DFT results

crystal & symmetry & method & result \\
\hline
CsCeO(AsO$_4$) & #15 & DFT-r2SCAN & mean net atomic charge of Cs from Bader analysis 0.87 e; mean net atomic charge of Ce from Bader analysis 2.45 e; mean net atomic charge of As from Bader analysis 2.82 e; mean net atomic charge of O from Bader analysis -1.23 e \\
RaGdCl$_5$ & #15 & r2SCAN+rVV10 & mean net atomic charge of Ra from Bader analysis 1.67 e; mean net atomic charge of Gd from Bader analysis 2.13 e; mean net atomic charge of Cl from Bader analysis -0.76 e \\